crystal	symmetry	case	theory	formation energy [eV/atom]
cubic LiCo$_{2}$Si	Fm$\bar{3}$m	-	SevenNet-0 (machine-learned potential)	-0.41
Ba3Sr3Sn2O2	R-3m	1 + 1 superlattice	LDA	-1.80